Simulation summary

freestanding (111)-oriented monoclinic Hf₀.₅Zr₀.₅O₂ (P21/c) thin film with a thickness of 2 cation layers, Hf and Zr in alternate planes, with 4 × (O replaced by 2 F) on each face per 49 Å² cell by r²SCAN+rVV10 (remark: not checked against measurements; it may have no barrier to the lower form; only metastable) -> spacing between cation layers 1 and 2 (counted from the face with the higher vacuum level) 2.836 Å
a free-standing (101) film of 5 cation layers cut from tetragonal (P42/nmc) HfO2, indexed on a 3.6 × 3.6 × 5.2 Å cell, 1×2 cell, bare by r²SCAN+rVV10 (remark: not checked against measurements; it may have no barrier to the lower form; only metastable) -> spacing between cation layers 1 and 2 (counted from the surface, mean of both faces) 2.890 Å, spacing between cation layers 2 and 3 (counted from the surface, mean of both faces) 2.929 Å
a free-standing (101) film of 4 cation layers cut from polar orthorhombic (Pca21) ZrO2, polar axis c, with 3 H2O taken up on each face and 1 × (H⁺ taken off on the positive face and H⁺ added on the negative face) per 37 Å² cell by r²SCAN+rVV10 (remark: not checked against measurements) -> spacing between cation layers 1 and 2 (counted from the polarization's positive face) 1.642 Å, spacing between cation layers 2 and 3 (counted from the polarization's positive face) 1.929 Å, spacing between cation layers 3 and 4 (counted from the polarization's positive face) 1.759 Å